Calculated properties

Q: What does GGA-PBE give for magnesium metagermanate (MgGeO3) [C2/m] (+1.5% (001) biaxial strain)?
A: The mean electron effective mass is 0.30 m_e.

Task: estimate the RPBE result for CaAu2ZrSn2 [R3m] (remark: doubtful: the gap is so narrow that the bands may be crossed or inverted).
Answer: computed band gap 0.1 eV

Task: estimate the GGA-PBEsol result for lithium gallium nitride (Li3GaN2) [I41/amd].
Answer: hole mass (harmonic mean over directions) 0.901 m_e

Task: estimate the MACE-MPA-0 (machine-learned potential) result for Hf3WC4 [Pm-3m].
Answer: volume 12 Å³/atom